First-principles data

| Formula | Symmetry | Case | Functional | Remark | Result |
|---|---|---|---|---|---|
| In2BiSbO4 | P2/m, #10 | - | SCAN | doubtful | density of electronic states g(E) within roughly 0.4 eV on either side of the Fermi level 0.166 states/eV per atom |
| YPt2B2C | I4/mmm, #139 | - | r2SCAN meta-GGA | - | density of electronic states g(E) within roughly 0.4 eV on either side of the Fermi level 0.294 states/eV per atom |
| TiPt5P | P4/mmm, #123 | Cl at the P position (ClP), 1/4 substitution | HSE06 hybrid DFT | - | density of electronic states g(E) within roughly 0.4 eV on either side of the Fermi level 0.328 states/eV per atom |
| CrRh2Se4 | P-1 | neutral Se vacancy (4-fold site), 28-atom cell | r2SCAN meta-GGA | - | density of electronic states g(E) within roughly 0.4 eV on either side of the Fermi level 0.377 states/eV per atom; spin polarization around the Fermi energy -6.26 %; total magnetization of the cell 0.459 μB; largest atomic spin magnetic moment 3.453 μB |
| Sr3InO | Pm-3m, #221 | neutral O monovacancy (VO), periodic cell with 40 atoms | DFT (PBEsol) | - | density of electronic states g(E) within roughly 0.4 eV on either side of the Fermi level 0.705 states/eV per atom |
| TiVRhGa | F-43m, #216 | Ru at the Rh position (Ru_Rh), 1/8 substitution | DFT (PBEsol) | - | density of electronic states g(E) within roughly 0.4 eV on either side of the Fermi level 0.388 states/eV per atom; spin polarization around the Fermi energy 47.29 %; total magnetization of the cell 23 μB; largest atomic spin magnetic moment 2.226 μB |
| HfZr2PtTe8 | P3m1 | neutral Zr vacancy (site 2 of 2), 36-atom cell | SOGGA | doubtful: the cell's symmetry or starting geometry may have kept it from a lower structure | density of electronic states g(E) within roughly 0.4 eV on either side of the Fermi level 0.392 states/eV per atom |
| hcp Ag | P6_3/mmc, #194 | substitutional Al impurity (AlAg), 1/36 substitution | HSE06 hybrid DFT | doubtful | density of electronic states g(E) within roughly 0.4 eV on either side of the Fermi level 0.205 states/eV per atom |
| CoAgCu | C2/m, #12 | neutral Co monovacancy (VCo), periodic cell with 36 atoms | DFT (PBEsol) | - | density of electronic states g(E) within roughly 0.4 eV on either side of the Fermi level 0.788 states/eV per atom; spin polarization around the Fermi energy -54.60 %; total magnetization of the cell 17.36 μB; largest atomic spin magnetic moment 1.687 μB |
| Ti3VSi2Ge2 | Pmmm, #47 | neutral Ti monovacancy (v_Ti) (site 3 of 3), periodic cell with 32 atoms | DFT (PBEsol) | - | density of electronic states g(E) within roughly 0.4 eV on either side of the Fermi level 0.693 states/eV per atom |
| Sc9ZrAl2 | P4/mmm, #123 | - | DFT-LDA | - | density of electronic states g(E) within roughly 0.4 eV on either side of the Fermi level 1.339 states/eV per atom |
| MgY2CoC | P4/mmm, #123 | Mn at the Co position (MnCo), 1/6 substitution | rev-vdW-DF2 | - | density of electronic states g(E) within roughly 0.4 eV on either side of the Fermi level 0.573 states/eV per atom |